Calculated properties

* La4CuSn8 in Pmm2: r2SCAN (remark: metallic, and in good metals electrons carry most of the heat) B/G ratio 1.80, vl 3.75 km s⁻¹, shear sound velocity 2.12 km s⁻¹, mean acoustic wave velocity 2.36 km s⁻¹, θD 230 K, lower limit of lattice thermal conductivity 0.48 W/(m·K)
* N₂O₃Ti₃ in Cmc2₁, orthorhombic: r2SCAN Eg (r2SCAN, no SOC) 2.16 eV